{"formula": "OH-terminated α-cristobalite SiO2(101) with 4.9 single Si-OH groups per nm²", "case": "band of the O-H stretch of weakly hydrogen-bonded OH bonded to Si (2 modes per cell) at the reacting site after the step Ta-O-H* + HfCl4 → Ta-O-HfCl3* + HCl (earlier: TaCl5 binds at O-H and loses Cl as HCl, then H2O replaces the grafted group's Cl with OH, releasing HCl (four times)), computational cell 1.6 nm² in area", "xc": "r2SCAN+rVV10", "remark": "the product may have lower forms", "average bond length for the stretching mode [Å]": 0.967, "Cartesian force constant of the bonded pair projected onto the bond axis [eV/Å²]": 47.4, "H···Cl/O hydrogen-bond distance [Å]": 2.43}